Within PBEsol, Ti$_{2}$ZnTe$_{4}$ (C2/m) is found to have a K$_{0}$ of 57 GPa.
Within TPSS, Zn$_{3}$Rh$_{2}$MgSi$_{2}$ (P3m1) is found to have a mean density of states in a window of roughly ±0.2 eV centred on E$_{F}$ of 0.186 states/eV per atom.
CaAu2GeS2Se2 (C2) (+2.4% biaxial strain in the (100) plane) was studied in MACE-MPA-0+D3(BJ) (machine-learned potential), where its ΔE vs. the undeformed cell equals 2.237 meV atom⁻¹ and its avg. in-plane stress (+ = tension) equals 0.560 GPa.
Ti$_{6}$Sc$_{2}$N (Fm-3m) (+3% uniaxial strain along [001]) was studied in MS-B86bl, where its mean density of states in a window of roughly ±0.2 eV centred on E$_{F}$ equals 1.292 states/eV per atom.
Within GAM, Co$_{3}$SrB (Imma) is found to have a mean density of states in a window of roughly ±0.2 eV centred on E$_{F}$ of 0.891 states/eV per atom, a spin polarization ratio near the Fermi energy of -73.49 % and a largest on-site spin moment of 1.582 μB.
Within PBEsol, Au$_{5}$Co$_{2}$Si (Pbam) is found to have a cell volume per atom of 15.3 Å^3/atom.
Pd$_{4}$TiHf (P4$_{2}$/mmc) was studied in PBEsol, where its cell volume per atom equals 15.7 Å^3/atom.
CdCN$_{2}$ (R-3m) (-2.4% biaxial strain in the (0001) plane) was studied in HSE06, where its strain along the (0001) plane normal equals 1.438 %.